DFT results

NH3 adsorbed on bare TiC(100) (coverage 0.82 per nm², intact) was studied in rev-vdW-DF2 (remark: the same calculation in r2SCAN+rVV10 missed its lab check), where its energy of adsorption, negative when adsorption is favorable equals -0.88 eV.